At the DFT (r2SCAN) level, an In atom (bonded to 6 O; 3.07 Å from the defect) at interstitial H (charge -1; as H on metal; nearest metals Zn at 1.7 Å, Zn at 1.8 Å, In at 3.1 Å, In at 3.4 Å and Zn at 3.7 Å) in low-density non-crystalline InGaZnO4 (mass density 5.24 g/cm³) (remark: not checked against measurements; a learned potential made the glass; the structure isn't a minimum in HSE06; usually not the lowest form at this charge; includes a lasting rearrangement of the glass; without the cell's charged background, about 0.2 eV higher per unit of positive charge; with the core hole its sign may differ) shows an initial-state In 1s binding-energy shift (relative to its element's mean in the defect-free film) of -0.11 eV and an initial-state In 1s binding-energy shift (relative to the same atom without the defect) of -0.05 eV.